DFT results

1. tetragonal phosphonium bromide (space group P4/nmm): HSE theoretical band gap 5.31 eV
2. orthorhombic BaLaAgTeSe₂ (space group Cmcm): HSE theoretical band gap 1.92 eV
3. monoclinic Nd₄Cu₂O₇ (space group C2/m): HSE (remark: 4f levels left out) theoretical band gap 3.21 eV
4. orthorhombic Cs₄Mg₃H₁₀ (space group Cmce): HSE theoretical band gap 4.27 eV
5. orthorhombic ScNpS₃ (space group Cmcm): HSE theoretical band gap 0.60 eV
6. orthorhombic YZr₅Si₅O₂₀(PO₄) (space group C222): HSE theoretical band gap 5.84 eV
7. Pt2AgAu (space group R-3m): HSE theoretical band gap 0.00 eV
8. tetragonal Cs₂HgPtCl₆ (space group I4/mmm): HSE theoretical band gap 2.40 eV
9. monoclinic K₃CuMg₂Cl₉ (space group C2/m): r²SCAN theoretical band gap 0.59 eV
10. orthorhombic Mg₂VN₃ (space group Cmc2₁): HSE theoretical band gap 3.06 eV
11. rhombohedral Ba₆Mn₅O₁₅ (space group R32): HSE theoretical band gap 2.77 eV
12. trigonal TmYO₂(CN₂) (space group P3m1): HSE (remark: 4f levels left out) theoretical band gap 5.24 eV
13. monoclinic HfZrTiPd₄P₄ (space group Pm): HSE theoretical band gap 0.00 eV
14. orthorhombic Sm₂ThS₅ (space group Pnma): HSE (remark: 4f levels left out) theoretical band gap 2.30 eV
15. RhPt5 (space group P4/mmm): r²SCAN theoretical band gap 0.00 eV
16. V7Sb3O24 (space group P1): HSE theoretical band gap 2.32 eV
17. trigonal HgInSeCl (space group P3m1): HSE theoretical band gap 1.34 eV
18. monoclinic C₈HN₄O₂Rb (space group P2₁/c): r2SCAN+rVV10 theoretical band gap 1.59 eV
19. monoclinic CsCu₂Sc₃Se₆ (space group C2/m): r²SCAN theoretical band gap 0.85 eV
20. triclinic CaAgP₃O₉ (space group P-1): HSE theoretical band gap 5.06 eV
21. monoclinic As₂Te₂O₉ (space group Cc): HSE theoretical band gap 4.46 eV
22. BiTeO4 (space group C2/c): HSE theoretical band gap 0.00 eV
23. orthorhombic CaAg₂GeSe₄ (space group I222): HSE theoretical band gap 0.63 eV
24. trigonal MgTaNbO₆ (space group P-31c): HSE theoretical band gap 4.80 eV
25. monoclinic BiIn₂CrS₆ (space group P2₁/m): HSE theoretical band gap 0.00 eV
26. GaNbF6 (space group R-3): HSE theoretical band gap 4.26 eV
27. trigonal RbTl₃Mn₂Cl₉ (space group P-3m1): HSE theoretical band gap 0.00 eV
28. Cs2LiRhBr6 (space group P-3m1): HSE theoretical band gap 2.90 eV
29. triclinic UHCl₆ (space group P-1): HSE theoretical band gap 3.56 eV
30. MgFe6Ge6 (space group Immm): r²SCAN theoretical band gap 0.00 eV
31. monoclinic Ag₂AsS₂ (space group Pc): HSE theoretical band gap 1.35 eV
32. tetragonal diindium triselenide (space group I4₁/amd): HSE theoretical band gap 1.06 eV; vs observed: In2Se3 (phase not stated): band gap = 1.3 eV (indirect, bulk)